First-principles data

Q: What does transition-state theory on optB88-vdW//r²SCAN+rVV10 (no better than guessing on published processes) give for the initial uptake of trichloro(cyclopentadienyl)hafnium after the inhibitor aniline (100 Pa; a full layer wherever it stays) on bare W(110) versus amorphous Si3N4 with 4.3 NH2 and 4.3 NH per nm² (precursor at 10 Pa) (remark: r2SCAN+rVV10 missed its lab check on sticking probabilities; first steps on ideal surfaces, not a film's selectivity; one patch of a glass that a learned potential made; the limits are for a further step that takes 1 s or no time; the slab has a lower form; this approach missed its lab check on selectivity; uptake on W(110) may be too high)?
A: The lower limit of the common logarithm of the W(110)-to-Si$_3$N$_4$ uptake-rate ratio at 150 °C is -2.3, the lower limit of the common logarithm of the W(110)-to-Si$_3$N$_4$ uptake-rate ratio at 250 °C is -1.8, the lower limit of the common logarithm of the W(110)-to-Si$_3$N$_4$ uptake-rate ratio at 350 °C is -1.2, the upper limit of the log10 uptake-rate ratio W(110)/Si$_3$N$_4$ at 150 °C is 0.4, the upper limit of the log10 uptake-rate ratio W(110)/Si$_3$N$_4$ at 250 °C is 1.5 and the upper limit of the log10 uptake-rate ratio W(110)/Si$_3$N$_4$ at 350 °C is 2.1.